Simulation summary

W2Si3As3S4 (P-3) | r2SCAN+D4 | net magnetic moment: 0.00 μB/atom
orthorhombic MgTeO₄ (Cmmm, orthorhombic) | HSE06 | net magnetic moment: 0.00 μB/atom
GaSiCN (P3m1) | r²SCAN | net magnetic moment: 0.00 μB/atom
cubic MnIr₂O₄ (Fd-3m, cubic) | r2SCAN+U | net magnetic moment: 0.00 μB/atom
NaAlGe5 (P1) | r2SCAN+rVV10 | net magnetic moment: 0.00 μB/atom
rhombohedral CuBe₃GaO₅ (R3m, rhombohedral) | HSEsol | net magnetic moment: 0.00 μB/atom
Cu2MgO4 (Fd-3m) | r2SCAN+U | net magnetic moment: 0.57 μB/atom
orthorhombic VReS₄ (Pbcm, orthorhombic) | r2SCAN+rVV10 | net magnetic moment: 0.00 μB/atom